formula  space group  case  functional  remark  surface energy σ [J/m²]
LuHOSe  P21/m  (010) surface, 7.8 Å film  r2SCAN  -  0.69
MgKSbCl6  P312, trigonal  (11-20) surface plane, 13.4 Å thick film  PBEsol  -  0.18
AlGaHf  P4/nmm, tetragonal  (001) surface plane, 14.0 Å thick film  r2SCAN  -  1.66
Pt8Al  I4/mmm  (100) surface, 16.5 Å film  PBEsol  -  2.44
GdAg2  I4/mmm  (110) surface, 13.0 Å film  HSE06  doubtful: it includes the strain energy of another functional's geometry  0.89
MoPt4  I4/m  (100) surface, 12.4 Å film  PET-OMat-S (machine-learned potential)  -  2.40
NiPt2Mg8  C2/m, monoclinic  (110) surface plane, 8.5 Å thick film  PBEsol  -  1.05
Ca2Sr3Ba4  C2/m, monoclinic  (110) surface plane, 12.5 Å thick film  PET-MAD-S 1.6 (machine-learned potential)  -  0.40